Calculated properties

| Formula | Symmetry | Case | Functional | Remark | Result | measured |
|---|---|---|---|---|---|---|
| AlAs | - | - | MS2 | doubtful: it includes the strain energy of another functional's geometry | formation energy -0.6 eV per atom | formation enthalpy -27.8 kcal/mol (298 K) |
| LiNbO3-type LiTaO3 (11-20) | - | 10.3 Å thin film | PW91 | - | ionization potential 6.9 eV | - |
| MnCoPdNi | Pmm2 | (110) surface, 6.3 Å film | DFT (PBEsol) | - | mean distance to the nearest neighbour 2.442 Å; distance between the film's outermost nuclei 4.504 Å; shortest distance between two atoms 2.369 Å | - |
| Ni2B | I4/mcm | - | DFT-LDA | - | density of states within about 0.2 eV of the Fermi level 0.602 states/eV per atom | - |